Simulation summary

TaCp(CO)2 adsorbed on Al-terminated Al3Ta(110) | rev-vdW-DF2 (remark: some starts fell apart, so it may be short-lived) | minimum bond length from adsorbed-species tantalum to surface aluminum: 2.82 Å | shortest Ta(adsorbate)–Ta(surface) bond length: 3.37 Å | minimum bond length from adsorbed-species carbon to surface aluminum: 2.38 Å | minimum bond length from adsorbed-species oxygen to surface aluminum: 1.94 Å | longest intra-adsorbate Ta-C bond length: 2.52 Å | longest intra-adsorbate C-C bond length: 1.43 Å